orthorhombic LiU₃O₈ in Amm2; r2SCAN; maximum on-site magnetic moment: 0.89 Bohr magnetons; saturation magnetization: 0.00 T; energetic preference for ferromagnetism over the lowest-lying alternative ordering: -8 meV per magnetic atom
tetragonal Sr₂CaZr₃O₉ in P4/mmm, (001) surface plane; HSE06, as a correction to r2SCAN+rVV10 (remark: a learned potential puts a cut that couldn't be used 0.48 J/m² lower; the crystal distorts in a learned potential); IP_HSE06: 5.52 eV; EA (HSE06): 0.64 eV
orthorhombic BaTb₂NiO₅ in Immm; r2SCAN+U; ΔE_f: -3.14 eV atom⁻¹
tetragonal BaMoO₄, interstitial Co atom; r2SCAN, against HSE06's band edges; donor depth below E_c: 0.99 eV; energy of the defect's acceptor level (E_VBM = 0): 4.99 eV; deepest defect transition level, from the nearer of the VBM and CBM: 2.46 eV